{"formula": "Rb3Zn2CoF9", "sg": "P-3m1, #164", "xc": "r2SCAN+U", "average partial charge on rubidium by Bader partitioning [e]": 0.90, "average partial charge on zinc by Bader partitioning [e]": 1.52, "average partial charge on cobalt by Bader partitioning [e]": 1.54, "average partial charge on fluorine by Bader partitioning [e]": -0.81}
{"formula": "Ta7Ir6", "sg": "R-3m, #166", "xc": "r2SCAN meta-GGA", "average partial charge on tantalum by Bader partitioning [e]": 1.08, "average partial charge on iridium by Bader partitioning [e]": -1.26}
{"formula": "Pt7Bi", "sg": "Fm-3m, #225", "xc": "r2SCAN meta-GGA", "average partial charge on platinum by Bader partitioning [e]": -0.17, "average partial charge on bismuth by Bader partitioning [e]": 1.16}
{"formula": "La3Cu9In2", "sg": "Immm, #71", "xc": "r2SCAN meta-GGA", "average partial charge on lanthanum by Bader partitioning [e]": 1.43, "average partial charge on copper by Bader partitioning [e]": -0.48, "average partial charge on indium by Bader partitioning [e]": -0.01}
{"formula": "Pt5Au", "sg": "C2/m, #12", "xc": "r2SCAN meta-GGA", "average partial charge on platinum by Bader partitioning [e]": -0.01, "average partial charge on gold by Bader partitioning [e]": 0.04}
{"formula": "NbNi12Si3", "sg": "P4/mmm", "xc": "r2SCAN meta-GGA", "average partial charge on niobium by Bader partitioning [e]": 1.28, "average partial charge on nickel by Bader partitioning [e]": -0.21, "average partial charge on silicon by Bader partitioning [e]": 0.40}
{"formula": "BaZnCo2F8", "sg": "P-1", "xc": "r2SCAN+U", "average partial charge on barium by Bader partitioning [e]": 1.74, "average partial charge on zinc by Bader partitioning [e]": 1.53, "average partial charge on cobalt by Bader partitioning [e]": 1.53, "average partial charge on fluorine by Bader partitioning [e]": -0.79}
{"formula": "Ba6Ru2ON6", "sg": "R-3", "xc": "r2SCAN meta-GGA", "average partial charge on barium by Bader partitioning [e]": 1.37, "average partial charge on ruthenium by Bader partitioning [e]": 0.79, "average partial charge on oxygen by Bader partitioning [e]": -1.44, "average partial charge on nitrogen by Bader partitioning [e]": -1.38}
{"formula": "Sr2Ni3Sn2", "sg": "Pmma, #51", "xc": "r2SCAN meta-GGA", "average partial charge on strontium by Bader partitioning [e]": 1.32, "average partial charge on nickel by Bader partitioning [e]": -0.47, "average partial charge on tin by Bader partitioning [e]": -0.61}
{"formula": "Li2In(HPO4)(PO4)", "sg": "P21, #4", "xc": "r2SCAN meta-GGA", "average partial charge on lithium by Bader partitioning [e]": 0.91, "average partial charge on indium by Bader partitioning [e]": 2.13, "average partial charge on hydrogen by Bader partitioning [e]": 0.69, "average partial charge on phosphorus by Bader partitioning [e]": 3.89, "average partial charge on oxygen by Bader partitioning [e]": -1.55}
{"formula": "La2RhSi3", "sg": "Fmmm, #69", "xc": "r2SCAN meta-GGA", "average partial charge on lanthanum by Bader partitioning [e]": 1.54, "average partial charge on rhodium by Bader partitioning [e]": -1.25, "average partial charge on silicon by Bader partitioning [e]": -0.61}
{"formula": "MgTiPdZn", "sg": "F-43m", "xc": "r2SCAN meta-GGA", "average partial charge on magnesium by Bader partitioning [e]": 1.58, "average partial charge on titanium by Bader partitioning [e]": 1.31, "average partial charge on palladium by Bader partitioning [e]": -1.96, "average partial charge on zinc by Bader partitioning [e]": -0.92}
{"formula": "double perovskite Ba2InTaO6", "xc": "r2SCAN meta-GGA", "average partial charge on barium by Bader partitioning [e]": 1.59, "average partial charge on indium by Bader partitioning [e]": 1.99, "average partial charge on tantalum by Bader partitioning [e]": 2.99, "average partial charge on oxygen by Bader partitioning [e]": -1.36}
{"formula": "LaMgNi", "sg": "P-62m", "xc": "r2SCAN meta-GGA", "average partial charge on lanthanum by Bader partitioning [e]": 1.09, "average partial charge on magnesium by Bader partitioning [e]": 1.20, "average partial charge on nickel by Bader partitioning [e]": -2.29}
{"formula": "C6H8Cl2CuN4", "sg": "P-1, #2", "xc": "r2SCAN+rVV10", "average partial charge on copper by Bader partitioning [e]": 1.09, "average partial charge on carbon by Bader partitioning [e]": 0.30, "average partial charge on nitrogen by Bader partitioning [e]": -0.81, "average partial charge on hydrogen by Bader partitioning [e]": 0.21, "average partial charge on chlorine by Bader partitioning [e]": -0.66}
{"formula": "AgGa3Al12", "sg": "P4/mmm, #123", "xc": "r2SCAN meta-GGA", "average partial charge on silver by Bader partitioning [e]": -0.83, "average partial charge on gallium by Bader partitioning [e]": -0.56, "average partial charge on aluminum by Bader partitioning [e]": 0.21}
{"formula": "Ag4Al7", "sg": "C2/m, #12", "xc": "r2SCAN meta-GGA", "average partial charge on silver by Bader partitioning [e]": -0.69, "average partial charge on aluminum by Bader partitioning [e]": 0.40}
{"formula": "Ca2Ag", "sg": "C2/m, #12", "xc": "r2SCAN meta-GGA", "average partial charge on calcium by Bader partitioning [e]": 1.03, "average partial charge on silver by Bader partitioning [e]": -2.06}
{"formula": "Tc3Se4I", "sg": "P21/c, #14", "xc": "r2SCAN+rVV10", "average partial charge on technetium by Bader partitioning [e]": 0.67, "average partial charge on selenium by Bader partitioning [e]": -0.43, "average partial charge on iodine by Bader partitioning [e]": -0.30}
{"formula": "CsCdScSe3", "sg": "P21/m, #11", "xc": "r2SCAN+rVV10", "average partial charge on cesium by Bader partitioning [e]": 0.80, "average partial charge on cadmium by Bader partitioning [e]": 0.67, "average partial charge on scandium by Bader partitioning [e]": 1.81, "average partial charge on selenium by Bader partitioning [e]": -1.10}
{"formula": "YScIr2", "sg": "Fm-3m, #225", "xc": "r2SCAN meta-GGA", "average partial charge on yttrium by Bader partitioning [e]": 1.68, "average partial charge on scandium by Bader partitioning [e]": 1.65, "average partial charge on iridium by Bader partitioning [e]": -1.66}
{"formula": "Fe5Co3", "sg": "P4/mmm", "xc": "r2SCAN meta-GGA", "average partial charge on iron by Bader partitioning [e]": 0.16, "average partial charge on cobalt by Bader partitioning [e]": -0.26}
{"formula": "C12H23N2P", "sg": "Cmc21, #36", "xc": "r2SCAN+rVV10", "average partial charge on carbon by Bader partitioning [e]": 0.04, "average partial charge on hydrogen by Bader partitioning [e]": 0.04, "average partial charge on phosphorus by Bader partitioning [e]": 1.52, "average partial charge on nitrogen by Bader partitioning [e]": -1.48}
{"formula": "Cs2CdMnBr6", "sg": "R-3m", "xc": "r2SCAN+U+rVV10", "average partial charge on cesium by Bader partitioning [e]": 0.86, "average partial charge on cadmium by Bader partitioning [e]": 1.08, "average partial charge on manganese by Bader partitioning [e]": 1.36, "average partial charge on bromine by Bader partitioning [e]": -0.69}
{"formula": "Zr2BBi", "sg": "P63/mmc, #194", "xc": "r2SCAN meta-GGA", "average partial charge on zirconium by Bader partitioning [e]": 1.53, "average partial charge on boron by Bader partitioning [e]": -2.14, "average partial charge on bismuth by Bader partitioning [e]": -0.92}
{"formula": "Sc2TiAl", "sg": "P4/mmm, #123", "xc": "r2SCAN meta-GGA", "average partial charge on scandium by Bader partitioning [e]": 1.13, "average partial charge on titanium by Bader partitioning [e]": -0.26, "average partial charge on aluminum by Bader partitioning [e]": -2.00}
{"formula": "Zr5Ge3B", "sg": "P63/mcm, #193", "xc": "r2SCAN meta-GGA", "average partial charge on zirconium by Bader partitioning [e]": 1.35, "average partial charge on germanium by Bader partitioning [e]": -1.69, "average partial charge on boron by Bader partitioning [e]": -1.69}
{"formula": "Ca3In2Ga9", "sg": "Immm, #71", "xc": "r2SCAN meta-GGA", "average partial charge on calcium by Bader partitioning [e]": 1.37, "average partial charge on indium by Bader partitioning [e]": -0.14, "average partial charge on gallium by Bader partitioning [e]": -0.42}
{"formula": "MoPt2GeSi2", "sg": "Pmc21, #26", "xc": "r2SCAN meta-GGA", "average partial charge on molybdenum by Bader partitioning [e]": 0.42, "average partial charge on platinum by Bader partitioning [e]": -0.96, "average partial charge on germanium by Bader partitioning [e]": 0.48, "average partial charge on silicon by Bader partitioning [e]": 0.51}
{"formula": "Mg5PdZn2", "sg": "I4/mcm", "xc": "r2SCAN meta-GGA", "average partial charge on magnesium by Bader partitioning [e]": 1.45, "average partial charge on palladium by Bader partitioning [e]": -3.36, "average partial charge on zinc by Bader partitioning [e]": -1.95}
{"formula": "NiPt7Cu4", "sg": "P-3m1, #164", "xc": "r2SCAN meta-GGA", "average partial charge on nickel by Bader partitioning [e]": 0.44, "average partial charge on platinum by Bader partitioning [e]": -0.26, "average partial charge on copper by Bader partitioning [e]": 0.35}
{"formula": "pyrite-type SiN2", "xc": "r2SCAN meta-GGA", "average partial charge on silicon by Bader partitioning [e]": 3.16, "average partial charge on nitrogen by Bader partitioning [e]": -1.58}